Simulation summary

- gallium monoarsenide (F-43m, cubic), Ga-site C at a perfect 60° dislocation with Ga core, Burgers vector 1/2⟨110⟩, line along ⟨110⟩, glide plane (111), core structure: glide set, with a 5/7 ring and a single period, one defect per 16.0 Å of line: HSE06 on r2SCAN geometries (remark: the same calculation in r2SCAN missed its lab check in Si) binding energy to the dislocation (positive if they attract, Fermi level at mid-gap, charge 0 at the core and +1 in the bulk) 1.82 eV, binding energy to the dislocation (positive if they attract, charge 0) 2.34 eV, binding energy to the dislocation (positive if they attract, charge -1) 2.79 eV
- atomic P on the Ru(10-11) surface, 1.5 P atoms/nm², most stable site: rev-vdW-DF2 height of P above the clean surface's top atoms 1.24 Å, distance from P to the nearest Ru 2.35 Å, Bader charge of P -0.16 e
- amorphous In-Zn mixed oxide with a molar In-to-Zn ratio of 1:3, Zn atom (with a share of the trapped electrons; neighbours O at 1.98, 2.03 and 2.08 Å; nearest metal Zn at 2.86 Å; 4.31 Å from the defect) at interstitial H (charge -1; as a hydroxyl; nearest metals In at 2.4 Å, In at 2.5 Å, Zn at 2.6 Å, Zn at 2.8 Å and In at 3.0 Å): r2SCAN (remark: a learned potential made the glass; it may ionize in a larger cell; metals trap two of the electrons, and in HSE06 such forms are almost never as stable as charge +1) gain of s electrons in the atom's sphere (relative to the same atom without the defect) 0.07
- the reaction SiHCl3* → SiHCl2* + Cl* on Si-terminated TaSi2(10-12) precovered with 11.8 Si per nm², 1.53 nm² cell: r2SCAN+rVV10//rev-vdW-DF2 (remark: the same calculation in rev-vdW-DF2 missed its lab check on clean surfaces' barriers; the clean surface's value is doubtful) energy of the transition state less that on the clean surface, both relative to the gas 0.06 eV
- SiH3N(CH3)2(ads) → N(CH3)2(ads) + SiH3(ads) on iPr-dad-precovered Ni/Si-terminated NiSi(111) (0.6 iPr-dad per nm²), 1.54 nm² cell, iPr-dad: 1,4-diisopropyl-1,4-diazabutadiene: harmonic transition-state theory on r2SCAN+rVV10//rev-vdW-DF2 (remark: the same calculation in rev-vdW-DF2 missed its lab check on clean surfaces' barriers; an adsorbed state may be short-lived; may be too fast, as any rise to the separated fragments isn't counted) log10 of the forward rate constant in s⁻¹ (200 °C) 12.8, log10 of the forward rate constant in s⁻¹ (300 °C) 12.8, log10 of the forward rate constant in s⁻¹ (400 °C) 12.8
- β-Si3N4(0001) covered with NH2 (6.0 nm⁻²) and NH (6.0 nm⁻²), band of the bend of NH bonded to two Si (the 4th highest in wavenumber of 4 such; one mode per cell) at the reacting site after the step N-H* + SiCl4 → N-SiCl3* + HCl, 1.5 nm² cell: rev-vdW-DF2 (remark: not checked against measurements; the product may have lower forms) infrared intensity (per cell, field normal to the surface) 1.8 km/mol
- clean MgO(100), one impact of a neutral 50 eV Ar atom, incident along the normal, aimed at a point 0.1 Å from the highest atom, which is O, on a line that passes 0.09 Å from O at the top and 0.10 Å from Mg 2.1 Å below the top, slab at 0 K, depths below the host's highest atom, negative above it: r2SCAN molecular dynamics (remark: one trajectory, not a mean) gain in potential energy (at 50.7 fs) 29.94 eV, gain in potential energy (at 110.6 fs) 26.54 eV, gain in potential energy (at 141.2 fs) 23.42 eV, gain in potential energy (at 168.6 fs) 21.41 eV, gain in potential energy (at 196.1 fs) 13.44 eV, gain in potential energy (at 237.7 fs) 18.04 eV
- 2H-molybdenum(IV) selenide (P63/mmc, hexagonal), Cu-for-Mo substitution: HSE06 (remark: less sure for a partly filled d or f shell; this method missed its lab check) transition level above valence band (0/-1) 0.48 eV, transition level below conduction band (0/-1) 0.94 eV, transition level above valence band (-1/-2) 1.05 eV, transition level below conduction band (-1/-2) 0.37 eV
- TiN(001)/P4mm-KNbO3(001)/TiN(001) capacitor under short-circuit boundary conditions, 16 cation planes thick, ending in NbO2 below and KO above, rock-salt TiN strained to fit the film, started as one domain, polarized toward the top interface, polarity named as it started: PBEsol with a finer k-mesh on r2SCAN+rVV10 geometries (remark: the same calculation in HSE06 missed its lab check; the electrode is strained by up to 6.0%; the film split into two opposed domains, so its polarization and field are only means; carriers spilled into the film in r2SCAN+rVV10, so barriers and fields reflect a pinned band edge, not the interface; rough, as the potential in the film isn't linear) electron barrier (interface that the polarization points away from) -0.27 eV, electron barrier (interface that the polarization points toward) -0.61 eV, hole barrier (interface that the polarization points away from) 1.76 eV, hole barrier (interface that the polarization points toward) 2.10 eV
- 2H-aluminium nitride, Zr-for-Al substitution, charge -1, spin 1, about C3v symmetry, nucleus: N with 3 Al at 1.85 Å and 1 Zr at 2.34 Å, 2.34 Å from the atom with the most spin: r2SCAN on HSE06 geometries (remark: in a test radical the isotropic part was over 25% off the all-electron value) isotropic ¹⁴N hyperfine coupling a -0.59 MHz, axial ¹⁴N hyperfine coupling b (A∥ = a + 2b) -0.44 MHz
- wurtzite gallium mononitride, complex formed by a F-for-N substitution and a Sc-for-Ga substitution, charge +2, Cs symmetry, local vibrational mode: the only one, mainly a stretch of Sc-F, in a phonon gap: RPBE at r2SCAN's lattice (remark: its lab check passed, but had no case like this) harmonic wavenumber 420 cm-1
- third transition state in the aqueous cleavage of the Si-O bond of SiF3-OTi(OH)3 (a cluster model of a silicate of Ti) by HF with H3O⁺, 3 further explicit waters, etchant at 1 mol/L, its parts already together, associative path; at this point: Si-O breaks and H transfer: B3LYP-D4/C-PCM Si-O distance (bond to the leaving group) 2.389 Å, magnitude of the imaginary frequency 77 cm-1